[rev-vdW-DF2] niobium tungsten telluride NbWTe4 (space group P-6m2), uniaxial strain ε = -2% along [1-100]: average volume per atom = 25.8 Å³/atom
[DFT-PBEsol] VO2(R), +0.75% biaxial strain parallel to (110): total magnetic moment per atom = 0.33 μ_B/atom
[DFT-PBEsol] ordered InAl0.5Ga0.5O3 (space group R3), under 6 GPa: average volume per atom = 10.3 Å³/atom
[DFT-PBEsol] Ga1 Ge1 H1 Sr1 (space group P3m1), -1% biaxial strain parallel to (10-10) (remark: without LO-TO splitting): highest optical phonon frequency at Γ = 1106 cm⁻¹